Computed values

Crystal  Space group  System  Theory  Remark  Result
Ca7Bi3O2  I4/mmm  -  DFT-LDA  -  DOS near E_F (about ±0.4 eV) 0.450 states/eV per atom
Fe-Cu compound FeCu₂  P2₁/m  applied [100]–[010] shear of +1.5%  r2SCAN meta-GGA  not the ground state  DOS near E_F (about ±0.4 eV) 0.710 states/eV per atom; max. atomic spin moment m_s 2.899 Bohr magnetons
Ca-Hf-Rh compound Ca₃HfRh₈  P3m1  -  MS-B86bl  -  DOS near E_F (about ±0.4 eV) 0.774 states/eV per atom
Ge₃Sc₂Se₃Te₃  R3m  -  rev-vdW-DF2  -  DOS near E_F (about ±0.4 eV) 0.249 states/eV per atom
Ti3MoAl2  Cmmm  +3% biaxial strain in the (100) plane  r2SCAN meta-GGA  -  DOS near E_F (about ±0.4 eV) 0.584 states/eV per atom; strain energy E_s 22.79 meV per atom; mean in-plane stress σ_∥ (positive = tensile) 7.517 GPa
Ti₂NbSnS₈ (titanium niobium tin sulfide)  P2/m  -  TPSS  -  DOS near E_F (about ±0.4 eV) 0.329 states/eV per atom
LuScTe₂ (lutetium scandium telluride)  P-3m1  with the lattice vectors of LuScSe₂  r2SCAN meta-GGA  -  DOS near E_F (about ±0.4 eV) 0.378 states/eV per atom
Pt-Cu-Ni compound Pt₁₀CuNi  P2/m  -  HSE06 hybrid DFT  -  DOS near E_F (about ±0.4 eV) 0.619 states/eV per atom; near-E_F spin polarization 1.75 %; max. atomic spin moment m_s 1.525 Bohr magnetons